Calculated properties

crystal	space group	system	method	remark	result
the reaction SiH3I* → SiH2I* + H* on Ni/Si-terminated NiSi(111)	-	-	harmonic transition-state theory on r²SCAN+rVV10//rev-vdW-DF2	the same calculation in rev-vdW-DF2 missed its lab check on barriers; DFT didn't follow the whole path	log10 of the forward rate constant in s⁻¹ (200 °C) 11.3; log10 of the forward rate constant in s⁻¹ (300 °C) 11.3; log10 of the forward rate constant in s⁻¹ (400 °C) 11.4; log10 of the backward rate constant in s⁻¹ (300 °C, per site at unit coverages) -0.3; log10 of the reaction probability per collision from the gas (300 °C) -0.1
am-InGaZnO4	-	O atom (bonded to 1 Ga and 2 Zn; 3.97 Å from the defect) at an O vacancy (charge +2; the missing O was bonded to 1 Ga and 3 Zn; nearest metals Zn at 2.1 Å, Zn at 2.1 Å, Ga at 2.1 Å, Zn at 2.3 Å and Ga at 3.1 Å)	HSE06 on r²SCAN geometries	such values missed their lab check; a learned potential made the glass	quadrupole coupling C_Q of ¹⁷O 4.03 MHz
individual W adatom on a one-atom-thick Ta overlayer lattice-matched to its W(110) substrate	-	-	RPBE	not checked against measurements; the added element's arrangement is assumed	hopping diffusion barrier in the easiest direction 0.618 eV
Ru(0001) surface with a 1/4 ML p(2×2) oxygen adlayer in hcp hollow sites	-	C atom (bonded to 2 H and 2 C) of intact adsorbed Si(nPr)Cl3, coverage = 0.99/nm2	r²SCAN on r²SCAN+rVV10 geometries	at best metastable, as a reacted form is lower	Bader charge of C (ground state) 0.07 e; Bader charge of C (with the core hole, counting its charge) -1.07 e; adsorbate's gain of Bader electrons with the core hole (which overstates the charge transfer) 0.30
TiSi	Pnma	0.2 at.% excess Si	r²SCAN + dilute-defect thermodynamics	this method missed its lab check on diffusion in compounds	effective activation energy at 300 °C of diffusion by the Si vacancy, formation plus migration (along b) 4.95 eV; effective activation energy at 300 °C of diffusion by the Ti vacancy, formation plus migration (along b) 3.52 eV; effective activation energy at 300 °C of diffusion by the divacancy, formation plus migration (along b) 5.15 eV; effective activation energy at 300 °C of diffusion by the Si interstitial, formation plus migration (along b) 4.09 eV
zinc-blende indium phosphide	-	Gd at the In position, uncharged defects, concentration 1×10^20 cm^-3	HSE06 (partly with r²SCAN force constants) + T-matrix and Boltzmann transport	the same calculation in r2SCAN missed its lab check	lattice thermal conductivity at 300 K (free paths limited by boundaries to 20 nm) 3.97 W/(m K); lattice thermal conductivity at 300 K (free paths limited by boundaries to 100 nm) 8.76 W/(m K); lattice thermal conductivity at 300 K (free paths limited by boundaries to 1000 nm) 16.5 W/(m K)
borophosphosilicate glass with a 3:2:14 molar ratio of boron to phosphorus to silicon (model composition Si28B6P4O75)	-	reaction B-O + H2O → B-OH + H-O of one molecule with one B-O bond, at one 1.37 Å bond of the attacked BO3 unit, selected for low transition-state energy, the leaving O bridging 1 B and 1 Si at an angle of 123°	r²SCAN+rVV10	the glass is a bond-switching model; other bonds change too	zero-point correction to the reaction energy (from the free gas and the empty glass) 0.10 eV
hexagonal tantalum disilicide	P6_222, No. 180	Co solute, chemical potentials bounded by the elemental phases or spontaneous vacancy formation, competing compounds not considered	PBEsol on r²SCAN geometries	the same calculation in r2SCAN missed its lab check	equilibrium activation energy of diffusion by Si vacancies, from its most stable site (Ta-rich) 2.46 eV; equilibrium activation energy of diffusion by Si vacancies, from its most stable site (Si-rich) 4.25 eV
non-crystalline In–Ga–Zn oxide with [In]:[Ga]:[Zn] = 2:3:1	-	Zn atom (bonded to 4 O; 3.22 Å from the defect) at interstitial H (charge -1; as H on metal; nearest metals Zn at 1.6 Å, Ga at 2.6 Å, Ga at 2.7 Å, Ga at 3.1 Å and Ga at 3.1 Å)	r2SCAN meta-GGA	such values missed their lab check; a learned potential made the glass; usually not the lowest form at this charge	quadrupole coupling C_Q of ⁶⁷Zn -18.0 MHz; field-gradient asymmetry η 0.79
Zn(C2H5)2 adsorbed on the Mo(110) surface precovered with 3.6 × 10^14 C2H5/cm²	-	supercell area of 1.12 nm²	optB88-vdW//rev-vdW-DF2	the same calculation in rev-vdW-DF2 missed its lab check on clean surfaces; the layer rearranges into a higher form than its reference, and a lower one may exist; an adsorbed state may be short-lived; it may split as it lands	change in adsorption energy from the clean surface (positive if weaker) 0.44 eV
H-atom loss on electron ionization of gaseous AsHF2 (products: AsF2⁺ + H + 2 e⁻)	-	-	ωB97M-V//ωB97X-D3(BJ)	not checked against measurements	thermochemical threshold energy at 0 K 11.84 eV
amorphous SiO2 surface with a coverage of 4.1 OH/nm²	-	etch step (*O)Si(OH)3 + H3PO4(g) → *OH + Si(OH)3(OPO(OH)2)(g) (H3PO4 breaking the last Si-O back bond; once the site has reacted with 2 H2O), initial d(Si-O) = 1.61, 1.61, 1.63, 1.65 Å at the reacting Si, 1.63 Å bond broken, cell area 1.45 nm²	r²SCAN+rVV10	one patch of a glass that a learned potential made; one site of one small amorphous model; the surface is metastable, as it has a lower form; charges from the smooth valence density	Bader charge of the reacting Si atom at the transition state 3.22 e; Bader charge of the reacting H atom at the transition state 0.68 e
cubic titanium nitride	Fm-3m, No. 225	randomly distributed substitutional Si on Ti sites, c = 5.8/100 per lattice site, or 12% relative to Ti sites only	r²SCAN on PBEsol geometries	-	density of states at the Fermi level 0.38 states/(eV atom)
Zn-substituted m-phase ZrO2 (P21/c) with a Zn cation fraction of 9.38% and a compensating O-vacancy fraction of 4.69%	-	cell and ions relaxed to zero stress, single Zr29Zn3O61 SQS cell	HSE06 on r²SCAN+rVV10 geometries	not checked against measurements	energy relative to the polar Pca21 phase -59.1 meV per formula unit
cubic platinum dialuminide	Fm-3m, No. 225	fluorite structure, uniaxial tension along [111], all other stress components relaxed	RPBE	past the first instability in r2SCAN	true tensile stress (at 17.5% tensile strain) 12.7 GPa; true tensile stress (at 20% tensile strain) 13.3 GPa; true tensile stress (at 22.5% tensile strain) 13.9 GPa; true tensile stress (at 25% tensile strain) 14.6 GPa; true tensile stress (at 27.5% tensile strain) 15.1 GPa; true tensile stress (at 30% tensile strain) 15.2 GPa
amorphous In-Ga-Zn oxide (In:Ga:Zn = 4:1:1)	-	O atom (bonded to 4 In at 2.10 to 2.26 Å), defect-free, quenched sample 2	r²SCAN with semicore states	such values missed their lab check; a learned potential made the glass	quadrupole coupling C_Q of ¹⁷O 2.99 MHz
β-Si3N4(0001) with 6.0 NH2/nm² and 6.0 NH/nm²	-	band of the bend of NH bonded to two Si (the higher in wavenumber of 2 such; 3 modes per cell) at the reacting site after the step N-H* + SiH2I2 → N-SiH2I* + HI, 1.5 nm² surface cell	DFT (PBEsol)	not checked against measurements; the product may have lower forms; rough, from few k-points	infrared intensity (per cell, summed over both in-plane directions) 540 km/mol
gas-phase dissociative ionization e⁻ + B(iPr)Cl2 → BCl2 + iPr⁺ + 2 e⁻	-	-	CCSD(T)//ωB97X-D3(BJ)	not checked against measurements	thermochemical threshold energy at 0 K 11.66 eV
m-ZrO2(-111) hydroxylated with 4.5 bridging OH nm⁻²	-	reaction SiMe3(NMe2) → SiMe3* + NMe2* (SiMe3(NMe2) = (dimethylamino)trimethylsilane), surface cell area 1.33 nm²	r²SCAN+rVV10	not checked against measurements	reaction energy (from the separated reactants to the adsorbed products, with the surface annealed) -0.87 eV
nitrided SiO2 layer on the basal faces of 4H-SiC	-	Si atom (bonded to 4 C at 1.85 to 1.91 Å; 4.8 Å from the defect's centre; 5.8 Å into the 4H-SiC from the interface at the Si face (0001) of 4H-SiC) at interstitial H (charge -1; 2.5 Å into the 4H-SiC from the interface at the Si face (0001) of 4H-SiC) in a stack	PBEsol ΔSCF on HSE06 geometries	atoms' shifts narrowly missed their lab check; one small model of the interface; the frozen core made Si's shifts 12% too large in test molecules	core-level Si 2p binding-energy shift (relative to the same atom without the defect) -0.36 eV; initial-state part of the Si 2p shift (relative to the same atom without the defect) -0.36 eV; final-state (screening) part of the Si 2p shift (relative to the same atom without the defect) 0.00 eV
methyl-terminated OSG (SiCOH) with Me/Si ≈ 0.67 (Si27C18O45H54 cell)	-	reaction Si-O + HCl → Si-Cl + H-O of one molecule with one Si-O bond, TS structure for a 1.62 Å scissile bond chosen as representative, where the attacked silicon has 4 O ligands and the leaving oxygen binds 2 Si at 139° to the bond	r²SCAN+rVV10	the glass is a bond-switching model	Bader charge of the attacked Si 3.22 e; Bader charge of the leaving O -1.55 e; Bader charge of the molecule's Cl -0.72 e; Bader charge of the transferred H 0.65 e
Si–C bond cleavage in the SiC or SiCO cluster model Si(OH)F2-CH2SiH3 by HF2⁻ in aqueous solution	-	associative pathway, 3 additional explicit waters, etchant concentration 1 mol/L	ωB97M-V/SMD//B3LYP-D4	this method missed its lab check	Gibbs energy of the reactant complex relative to the separated reactants (25 °C) 15.3 kJ/mol; Gibbs energy of the first transition state relative to the separated reactants (Si-F forms and Si-O forms, 25 °C) 79.5 kJ/mol; Gibbs energy of the first intermediate relative to the separated reactants (adduct, 25 °C) 38.4 kJ/mol; Gibbs energy of the second transition state relative to the separated reactants (Si-O breaks and H transfer, 25 °C) 78.1 kJ/mol; Gibbs energy of the second intermediate relative to the separated reactants (adduct, 25 °C) 20.9 kJ/mol; Gibbs energy of the third transition state relative to the separated reactants (Si-F forms, 25 °C) 56.5 kJ/mol
single Au atom on freestanding pristine monolayer 1H-MoS2	-	-	r²SCAN+rVV10	this method missed its lab check	binding energy (at its deepest site, against the free atom, positive if bound) 1.04 eV; energy relative to the free atom (at the transition state for passing through) 5.10 eV; energy relative to bulk Au (at its deepest site) 2.77 eV; energy relative to bulk Au (at the transition state for passing through) 8.92 eV
pseudomorphic Ni on Pd(111)	-	-	rev-vdW-DF2	the same calculation in r2SCAN+rVV10 missed its lab check on wetting	energy per atom to add monolayer 1 from the unstrained bulk metal (negative if it wets) 0.44 eV; energy per atom to add monolayer 2 from the unstrained bulk metal 0.15 eV; energy per atom to add monolayer 3 from the unstrained bulk metal 0.28 eV; change in surface energy from the first monolayer, against the bulk metal 1.05 J/m²; energy per atom to bury the first monolayer under the substrate's top layer -0.39 eV